{"compound": "ferroelectric o-phase (Pca21) Hf0.5Zr0.5O2 (001) layer between two grounded Ti-terminated TiN (111) contacts", "system": "8 cation planes thick, ordered alloy, rock-salt TiN strained to fit the film, abrupt single-domain model, polarization counted from cubic fluorite, with 1/2 O removed and 1/2 N added for each outermost cation at its top interface, polarized away from the top interface, at the interface that the polarization points away from", "method": "r²SCAN+rVV10", "remark": "not checked against measurements; the film became distorted at an interface", "Hf(film)–Ti(electrode) contacts per unit interface area [per nm²]": 12.6, "smallest interatomic separation between film-side Hf and electrode-side Ti [angstrom]": 2.90, "avg. contact length, film Hf to electrode Ti [angstrom]": 3.40, "Zr(film)–Ti(electrode) contacts per unit interface area [per nm²]": 12.6, "smallest interatomic separation between film-side Zr and electrode-side Ti [angstrom]": 2.93, "avg. contact length, film Zr to electrode Ti [angstrom]": 3.44}